Calculated properties

| crystal | symmetry | case | theory | remark | result |
|---|---|---|---|---|---|
| Cs3Mo2N5 | R-3c | element: Cs | the filling of voids (r2SCAN) | - | cesium uptake in atoms per formula unit 0.17 |
| ordered Ba0.5Sr0.5MgZnP2 | P-3m1 | - | r2SCAN+rVV10 | - | formation enthalpy -0.98 eV/atom |
| K3SrScTi3O10 | Pm | - | r2SCAN meta-GGA | - | shear modulus 33 GPa; Young's modulus (Y) 86 GPa |
| CaMgSn2Te4 | P4mm | - | r2SCAN+rVV10 | - | average volume per atom 30.7 Å³/atom |
| AgCuF4 | P-1 | - | r2SCAN+U | - | mass density 5.19 g/cm^3 |
| La3BiO | Pm-3m | - | r2SCAN+rVV10 | - | magnetization M 0.00 μB/atom |
| WO2 | I4/m | - | HSE06 hybrid DFT | without spin-orbit coupling | theoretical E_gap 0.00 eV |
| Be2PoSe (102) | I-42d | - | r2SCAN meta-GGA | - | surface energy γ 0.39 J m-2 |
| Ga4Al2Sb5As (01-11) | P3m1 | - | r2SCAN+rVV10 | - | surface energy γ 0.74 J m-2 |
| Ba3Cu2O6 | Cmmm | - | r2SCAN with independent particles and HSE06's gap, where absorption reaches 1 per μm | by direct transitions alone, 0.13 eV above the indirect gap | absorption onset (α = 1 μm⁻¹) 2.02 eV |
| ordered Cs2Te1.5Se0.5S | Pm | - | r2SCAN+rVV10 | - | mass density 4.67 g/cm^3; energy relative to the most stable decomposition products 31 meV atom⁻¹; atomization energy per atom 2.93 eV/atom |
| CuNiTe2 | P-3m1 | - | r2SCAN meta-GGA | - | formation enthalpy -0.07 eV/atom |
| Ge2SiSe3 | P21/m | - | r2SCAN+rVV10 | - | average volume per atom 25.7 Å³/atom |
| V4CrC4 | I4/m | - | r2SCAN meta-GGA | - | formation enthalpy -0.54 eV/atom |
| RbAsS2 | C2/c | - | HSE06 hybrid DFT | - | theoretical E_gap 2.93 eV |
| ReOsB4 | P-6m2 | - | r2SCAN meta-GGA | - | magnetization M 0.00 μB/atom |
| AgSbTe3 | R-3m | - | r2SCAN+D4 | - | formation enthalpy -0.06 eV/atom |
| CuAu-ordered Ga2AsP | P-4m2 | - | HSE06 hybrid DFT | - | magnetization M 0.00 μB/atom |
| Pt2HfO6 | P-31m | - | HSE06 hybrid DFT | - | theoretical E_gap 3.29 eV |
| GeAs2S | Pmn21 | - | HSE06 hybrid DFT | - | theoretical lowest direct bandgap 0.95 eV; theoretical band gap with SOC 0.94 eV |
| ZnSi2As2Se2 | P-42m | - | r2SCAN+rVV10 | - | formation enthalpy -0.35 eV/atom |
| ordered Ga0.5Al0.5N | Pmn21 | - | HSE06 hybrid DFT | - | theoretical E_gap 4.30 eV |
| Mg2AlSbN4 | I-4 | temperature: 300 | Boltzmann equation in r2SCAN | - | r²SCAN-calculated mean κph at room temperature 54.1 W m-1 K-1; worst-direction phonon thermal conductivity kph at room temperature (Boltzmann transport, r2SCAN) 53.02 W m-1 K-1; max/min LTC anisotropy at room temperature (DFT-r2SCAN + BTE) 1.06; ⟨Γ/ω⟩ (phonon BTE, r2SCAN, 300 K) 0.34 %; coherence fraction κC/(κP + κC) at room temperature from r2SCAN BTE calculations 0.17 % |
| MgCoAl4 | Pmma | spin-orbit: if heavy | r2SCAN meta-GGA | - | r2SCAN square-wire resistivity ρ (w = 8 nm, T = 300 K, any SOC correction included) 20.1 μΩ·cm |
| MnGeO4 | Cmmm | temperature: 300 | Boltzmann equation in r2SCAN | - | ⟨Γ/ω⟩ (phonon BTE, r2SCAN, 300 K) 0.80 %; coherence fraction κC/(κP + κC) at room temperature from r2SCAN BTE calculations 0.61 % |
| ReP3 | Pnma | (301) surface | r2SCAN meta-GGA | - | surface energy γ 1.48 J m-2 |
| BaZn5 | P6/mmm | - | r2SCAN meta-GGA | - | r2SCAN electron-phonon resistivity at room temperature in the lowest-resistivity direction 19.86 μΩ·cm; ratio of the largest to the smallest principal resistivity calculated with r2SCAN 1.71; phonon contribution to the resistivity at 77 K (Ziman formula, r2SCAN meta-GGA) 5.70 μΩ·cm; temperature coefficient of the phonon-limited resistivity at room temperature in r2SCAN 0.344 % per K; Drude relaxation time at room temperature (r2SCAN) 6.0 fs; unscreened plasma frequency ωp from the r²SCAN functional 5.44 eV |
| ordered Na0.5Li0.5MoOBrF4 (10-1) | P-1 | - | r2SCAN+rVV10 | - | surface energy γ 0.22 J m-2 |
| Cs2CuCdGaS4 | Cc | temperature: 300 | Boltzmann equation in PET-MAD, on a structure that the potential relaxed and DFT didn't | - | orientationally averaged κph at room temperature from the BTE with MLIP force constants 0.40 W m-1 K-1; maximum directional lattice thermal conductivity κ_lat at room temperature (BTE with MLIP force constants) 0.45 W m-1 K-1; κL along the lowest-κ direction at room temperature (MLIP, BTE) 0.32 W m-1 K-1; κL anisotropy (max/min) at room temperature from the phonon BTE with an ML potential 1.39; MLIP-BTE average κ_lat at room temperature with no isotope scattering 0.40 W m-1 K-1; mean relative phonon linewidth at room temperature (BTE, machine-learning potential) 6.68 % |
| Sr4La4Al5TaSi2O24 | P-42m | - | r2SCAN meta-GGA | - | mass density 6.34 g/cm^3; energy relative to the most stable decomposition products 79 meV atom⁻¹; atomization energy per atom 6.56 eV/atom |
| Nb2VGa2 | P4/mbm | - | r2SCAN+rVV10 | the magnetic order is undecided | maximum on-site magnetic moment 0.73 Bohr magnetons; saturation magnetic polarisation Js 0.04 T; absolute DOS spin polarization at EF 12 %; min(E_non-FM) − EFM 0.0 meV per magnetic atom |
| MgNi3Rh3P4 | P-6m2 | - | r2SCAN meta-GGA | - | shear modulus 63 GPa; Young's modulus (Y) 172 GPa |